Computed values

| Crystal | Symmetry | System | Theory | Result |
|---|---|---|---|---|
| rubidium zinc titanium oxide (Rb2ZnTiO4) | I-4, no. 82 | - | hybrid DFT (HSE06) | calculated band gap 5.32 eV |
| Sr2AlSiC6 | P-6m2, no. 187 | wavelength: 532, thickness: 10 | PBEsol, from the optical spectrum | plasma energy of the free electrons 3.95 eV |
| ZrPCl | Pmmn, no. 59 | - | DFT (r2SCAN) | formation energy -1.52 eV/atom |
| zirconium tungsten molybdenum oxide (ZrWMoO8) | P3m1, no. 156 | - | r²SCAN+D4 | calculated band gap 3.76 eV |